Simulation summary

SOGGA gives Cd1 Ni4 Sb1 (C2/m) a computed band gap of 0.00 eV. DFT-r2SCAN gives TiRhCuAl (F-43m) an atomic volume of 13.8 Å3/atom. PBEsol+DMFT predicts that CaMgNi4 (F-43m) has a computed band gap of 0.00 eV. DFT-r2SCAN predicts that ordered MgZn0.25Cd0.75Ga (P-43m) has a lowest q = 0 optical phonon frequency ν_opt (minus sign if imaginary) of 56.14 cm-1. HISS predicts that CuZn2Al6 (P-62m) (remark: without LO-TO splitting) has a highest Γ-point phonon frequency of 301 cm-1. DFT-PBEsol gives B2 Ge1 O3 S3 Zr1 (P1) a harmonic mean of the directional hole effective masses of 1.946 m₀, a Voigt–Reuss–Hill shear modulus of 16.90 GPa, a VRH Young's modulus of 44.82 GPa, a Hill-averaged Poisson ratio of 0.326 and a longitudinal wave velocity of the polycrystalline aggregate of 4.531 km/s. DFT-r2SCAN predicts that TaNb4W (C2/m) has an average DOS within approximately ±0.4 eV of the Fermi level of 1.155 states/eV per atom, a highest phonon frequency at q = 0 for the cell used in the calculation of 214.8 cm-1 and a Ta5W–Nb5W mixing energy (C2/m endmembers as reference) of 7.971 meV per atom. DFT-PBEsol gives B1 Ga3 P4 (Amm2) a longitudinal wave velocity of the polycrystalline aggregate of 6.709 km/s, a speed of sound (shear waves, polycrystal) of 3.964 km/s and a Debye temperature (elastic) of 500.9 K. BEEF-vdW gives ScPtBi (F-43m) an atomic volume of 23.7 Å3/atom. DFT-PBEsol predicts that Al3 Au4 Hf1 (P4/mmm) has a lowest q = 0 optical phonon frequency ν_opt (minus sign if imaginary) of 21.56 cm-1. DFT-PBEsol gives Cd2 Sn1 Te5 Zn2 (R3m) (remark: without LO-TO splitting) a highest Γ-point phonon frequency of 179 cm-1. DFT-PBEsol predicts that Rb4TeHI (I4mm) has an effective mass of electrons of 0.48 m₀. DFT-PBEsol gives BaPb3Se4 (Cmmm) a bulk modulus B of 50 GPa. DFT-r2SCAN gives WC-type ZrSe a cell parameter a of 3.579 angstrom, a lattice parameter c of 3.627 angstrom, a density of 7.023 g/cc, a mean nearest-neighbour distance of 2.749 angstrom and a mean separation ⟨d⟩ between selenium and its 6 closest neighbors of 2.749 angstrom. RPA@r2SCAN gives LiSiNO (R3m) a formation energy from the elements of -1.93 eV per atom. DFT-r2SCAN predicts that ordered Zr0.5Ti0.5F3 (Fm-3m) (remark: not the ground state) has an average DOS within approximately ±0.4 eV of the Fermi level of 0.436 states/eV per atom, a spin polarization near EF of 99.56 % and a maximum local spin moment of 1.305 Bohr magnetons. r2SCAN+D3(BJ)-ATM predicts that Cu1 Mg1 Si2 Sr1 (I-4m2) has a computed band gap of 0.00 eV. GAM gives Cr1 Ta2 (P4/nmm) a bulk modulus B of 207 GPa. DFT-PBEsol gives ordered ZnSe0.6Te0.4 (Imm2) a bulk modulus B of 58 GPa. PET-OMAD-S+D3(BJ) (machine-learned potential) gives H3BOF4 (P-1) (at 6 GPa) a lowest q = 0 optical phonon frequency ν_opt (minus sign if imaginary) of 113.6 cm-1. DFT-PBEsol predicts that Al5 Cd1 (P-1) has a bulk modulus B of 75 GPa. DFT (LDA) gives C1 N1 V2 (Amm2) (remark: doubtful: it includes the strain energy of another functional's geometry) a formation energy from the elements of -0.84 eV per atom. DFT (LDA) gives Ir3 V1 (Pm-3m) an average DOS within approximately ±0.2 eV of the Fermi level of 0.578 states/eV per atom, a mean magnitude of the group velocity on the Fermi surface of 4.681 10⁵ m/s and an energy difference ΔE with respect to the P63/mmc phase of 26.92 meV per atom. vdW-DF3-opt2 predicts that Ge1 Hf1 O8 Zr2 (I-42m) has an atomic volume of 10.9 Å3/atom.